With r²SCAN+U, we obtain for BiMgCo3O8 (R-3m) (at 600 K) a lattice thermal conductivity of 9.9 W/(m K), an isotopically pure lattice thermal conductivity of 9.9 W/(m K), a lattice thermal conductivity in 100 nm grains of 6.9 W/(m K), a lattice thermal diffusivity of 2.9 mm²/s, an isochoric heat capacity of 3.36 MJ/(m³ K) and a heat capacity weighted anharmonic linewidth percent of frequency of 1.6.